## titanium aluminum nitride (Ti₃AlN₄) (R3̄m, #166)
rVV10 results
DOS near E_F (about ±0.2 eV): 0.386 states/eV per atom

## barium lanthanum gallium oxide (BaLaGaO₄) (I4mm, #107), +1.5% uniaxial strain parallel to [001]
HSE06@PBE results
computed direct band gap: 4.769 eV